Q: What does r²SCAN give for WCoCu (space group Imm2)?
A: The volume per atom is 12.4 Å3/atom.

Q: What does PBEsol give for YGe2 (space group Fddd)?
A: The volume per atom is 21.1 Å3/atom.

Task: estimate the PBEsol result for Cu2MgS2 (space group P-3m1).
Answer: calculated energy gap 0.85 eV

Task: estimate the r²SCAN result for In4P2AsSb (space group I-42m).
Answer: lowest optical phonon frequency at Γ (imaginary shown as negative) 56.12 cm^-1, lattice thermal conductivity at room temperature, averaged over x, y and z 17.00 W/m·K, κL perpendicular to c at room temperature 17.60 W/m·K, κL along the c axis at room temperature 15.81 W/m·K and average κL at room temperature (isotopically pure) 17.08 W/m·K